Computed values

| Formula | Symmetry | Case | Method | Result |
|---|---|---|---|---|
| HfS6TaZr | P3m1 | at a pressure of 0.5 GPa | TASK | DOS within ~0.2 eV of EF 0.257 states/eV per atom |
| PPd5Sn | P4/mmm | - | r²SCAN | DOS within ~0.2 eV of EF 0.448 states/eV per atom; modulus of rigidity (Hill average) 45.37 GPa; polycrystalline Young's modulus (Hill) 125.1 GPa; elastic constant C11 228.0 GPa; elastic constant C12 168.5 GPa; elastic constant C13 129.2 GPa |
| Sr2Co2GeSi | P4mm | - | r²SCAN | DOS within ~0.2 eV of EF 0.529 states/eV per atom |
| CoAg6 | R-3m | - | vdW-DF2 | DOS within ~0.2 eV of EF 0.481 states/eV per atom; near-EF spin polarization -43.79 %; largest atomic spin magnetic moment 1.666 μB |
| Sn2Si2CGe3 | Cmm2 | - | r²SCAN | DOS within ~0.2 eV of EF 0.111 states/eV per atom |
| ScSnN | P-6m2 | - | rMS-RPBEl | DOS within ~0.2 eV of EF 0.249 states/eV per atom |
| Fe2InY2 | Cmmm | (010) plane strained biaxially by -0.8% | r²SCAN | DOS within ~0.2 eV of EF 0.802 states/eV per atom; strain energy 1.244 meV/atom; mean in-plane stress (negative in compression) -1.208 GPa |
| CoRu5 | Cmmm | - | PBEsol | DOS within ~0.2 eV of EF 1.088 states/eV per atom |
| LaLi2Si2 | P4/mmm | - | HSE06 | DOS within ~0.2 eV of EF 0.400 states/eV per atom |
| TiPt2Al4 | R-3m | - | rSCAN | DOS within ~0.2 eV of EF 0.507 states/eV per atom; near-EF spin polarization 62.48 %; largest atomic spin magnetic moment 0.789 μB |
| C3HfNb3Si | R3m | - | PBEsol | DOS within ~0.2 eV of EF 0.456 states/eV per atom |
| CoIr2Al2 | I4/mmm | - | v2-sregTM | DOS within ~0.2 eV of EF 0.677 states/eV per atom; near-EF spin polarization -23.34 %; largest atomic spin magnetic moment 1.922 μB |
| CrPd2Rh | P4/mmm | same cell size and shape as CrNi2Rh | TM | DOS within ~0.2 eV of EF 1.072 states/eV per atom; average Fermi velocity 3.359 10⁵ m/s; near-EF spin polarization 40.94 %; largest atomic spin magnetic moment 2.142 μB |
| As3B2Ga2Sb | P3m1 | (10-10) plane strained biaxially by +2% | TM | DOS within ~0.2 eV of EF 0.186 states/eV per atom |
| B2 LaMg | - | - | PBEsol | DOS within ~0.2 eV of EF 0.979 states/eV per atom; average Fermi velocity 3.744 10⁵ m/s; modulus of rigidity (Hill average) 20.94 GPa; polycrystalline Young's modulus (Hill) 52.81 GPa; elastic constant C11 47.77 GPa; elastic constant C12 31.39 GPa |
| Hf3Sn | P63/mmc | - | r²SCAN | DOS within ~0.2 eV of EF 0.701 states/eV per atom |